Calculated properties

crystal & case & theory & remark & E$_{rel}$ of the parent crystal (reference: bulk monoclinic P21/c) [meV per cation] \\
\hline
vacuum-separated HfO$_{2}$ (101) slab containing 8 cation planes and constructed from the tetragonal structure (space group P42/nmc) & lattice allowed to relax in the film plane, areas evaluated as cut, nothing adsorbed, axes of the 3.6 × 3.6 × 5.2 Å cell & LDA on r²SCAN+rVV10 geometries & not checked against measurements & 114.6 \\